## CdCo3Ge2 (P6/mmm)
hybrid DFT (HSE06) results
calculated bandgap: 0.0 eV

## Zr3NbTi4Ge4 (Amm2)
HISS results
calculated bandgap: 0.0 eV

## Na2InAsI6 (R3)
WC results
calculated bandgap: 1.1 eV

## CsGaSe2 (C2/c), pressure: 0.5 GPa
hybrid DFT (HSE06) results
calculated bandgap: 3.6 eV

## L11 PtCu (R-3m), +4.5% biaxial strain in the (11-20) plane, other dimensions held
HSE03 results
calculated bandgap: 0.0 eV

## AgZn2GaSe4 (I-42m), +1.2% strain applied along the [110] axis
DFT (PBEsol) results
calculated bandgap: 0.7 eV

## wurtzite AlSb, under biaxial strain of -2.25% in the (0001) plane
TASK results
calculated bandgap: 2.0 eV
expt.: unstrained AlSb (F-43m): band gap = 1.62 eV (300 K)

## TiSiO4 (I-4), -1.5% biaxial strain in the (001) plane
QSGW results
remark: doubtful: the result may owe much to the strain of another method's geometry
calculated bandgap: 9.1 eV

## KMgCuSe2 (P2/c), pressure: 4 GPa
hybrid DFT (HSE06) results
calculated bandgap: 3.0 eV

## PtRhAl2 (I4/mmm)
vdW-DF2 results
calculated bandgap: 0.0 eV

## Rb2LiSb (F-43m)
hybrid DFT (HSE06) results
calculated bandgap: 1.5 eV

## C2GeSi7 (Imm2)
vdW-DF-cx results
calculated bandgap: 0.0 eV